At the DFT (r2SCAN) level, the (2-1-11) facet of Zr<sub>2</sub>O (zirconium oxide) (P-31m, no. 162) shows a specific surface energy of 1.84 J/m^2.
According to DFT (r2SCAN), the (1 0 9) facet of Sr<sub>6</sub>CaBi<sub>2</sub>F<sub>10</sub> (strontium calcium bismuth fluoride) (I4/mmm, no. 139) has a specific surface energy of 0.49 J/m^2.
At the r2SCAN+rVV10 level, TiReO₄(110) surface (P2/c) shows a specific surface energy of 1.48 J/m^2.
According to r2SCAN+rVV10, the (2 1 0) facet of ordered GaSb<sub>0.75</sub>As<sub>0.25</sub> (P-43m, no. 215) has a specific surface energy of 0.87 J/m^2.
At the r2SCAN+rVV10 level, the (2 0 1) facet of vanadium dioxide chloride (Pnma, no. 62) shows a specific surface energy of 0.19 J/m^2.
At the r2SCAN+U level, the (0001) facet of Sc<sub>3</sub>MoO<sub>6</sub> (scandium molybdenum oxide) (R-3, no. 148) (remark: may be polar) shows a specific surface energy of 1.64 J/m^2.
At the r2SCAN+rVV10 level, the (0 1 0) facet of AgHgCdInS<sub>4</sub> (Pc, no. 7) shows a specific surface energy of 0.42 J/m^2.
At the r2SCAN+rVV10 level, the (001) surface of Ca2BiMnSe4 (P4/mmm) (remark: perhaps lowered by a distortion) shows a specific surface energy of 0.43 J/m^2.
At the DFT (r2SCAN) level, the (2 1 1) facet of Nb-Ru-Ga compound NbRu<sub>4</sub>Ga<sub>3</sub> (Im-3m, no. 229) shows a specific surface energy of 2.42 J/m^2.
At the DFT (r2SCAN) level, the (0 0 1) facet of Ag<sub>2</sub>CdGeS<sub>4</sub> (I-42m, no. 121) (remark: may be polar) shows a specific surface energy of 1.10 J/m^2.
At the DFT (r2SCAN) level, the (2 2 1) facet of Na-In-Pb compound NaInPb<sub>2</sub> (P4/mmm, no. 123) shows a specific surface energy of 0.37 J/m^2.
According to r2SCAN+rVV10, the (11-20) surface of MoAs2Te2 (P3m1) has a specific surface energy of 1.04 J/m^2.
At the r2SCAN+D3 level, the (0 1 0) facet of nitrosonium tetrafluoroborate (P2<sub>1</sub>2<sub>1</sub>2<sub>1</sub>, no. 19) shows a specific surface energy of 0.20 J/m^2.
At the DFT (r2SCAN) level, the (1 1 1) facet of Sc<sub>3</sub>Os<sub>2</sub>IrGe<sub>2</sub>B (Amm2, no. 38) shows a specific surface energy of 2.07 J/m^2.
At the DFT (r2SCAN) level, the (1 1 0) facet of Be<sub>2</sub>Si<sub>2</sub>As<sub>3</sub>P (C2, no. 5) shows a specific surface energy of 1.13 J/m^2.
At the DFT (r2SCAN) level, the (0 0 1) facet of Ba-Pb compound Ba<sub>2</sub>Pb (C2/m, no. 12) shows a specific surface energy of 0.47 J/m^2.
At the DFT (r2SCAN) level, the (2 1 0) facet of BaAgTiTaO<sub>6</sub> (F-43m, no. 216) shows a specific surface energy of 1.18 J/m^2.
At the DFT-PBEsol level, the (0001) facet of Pr<sub>2</sub>Zn<sub>4</sub>AsSe<sub>3</sub>S<sub>2</sub> (R3m, no. 160) shows a specific surface energy of 0.60 J/m^2.
At the r2SCAN+rVV10 level, the (11-21) facet of LiGa<sub>3</sub>SnP<sub>4</sub> (lithium gallium tin phosphide) (P3m1, no. 156) (remark: may be polar) shows a specific surface energy of 0.97 J/m^2.
At the r2SCAN+rVV10 level, the (100) surface of Ti3Ru3AsP2 (Pnma) shows a specific surface energy of 2.29 J/m^2.
At the DFT (r2SCAN) level, the (1 0 3) facet of Os<sub>3</sub>Al<sub>2</sub>Ge<sub>3</sub> (osmium aluminum germanide) (P-4n2, no. 118) (remark: may be polar) shows a specific surface energy of 1.88 J/m^2.
According to r2SCAN+rVV10, the (24-61) surface of PtGe2S2 (R-3) has a specific surface energy of 0.96 J/m^2.
At the DFT (r2SCAN) level, the (101) surface of Hf2Ni (I4/mcm) (no spin) shows a specific surface energy of 2.03 J/m^2.
As measured, Ge (Fd-3m) has a surface energy of 1.06 J/m² ({111} implied). At the DFT (r2SCAN) level, the (10-12) facet of 4H-germanium (remark: may be polar) shows a specific surface energy of 1.18 J/m^2.